Q: What does MS2 give for NbWC2 (Imm2) (remark: doubtful: it includes the strain energy of another functional's geometry)?
A: The mixing enthalpy with respect to P-6m2 WC and P-6m2 NbC is 9.923 meV atom⁻¹.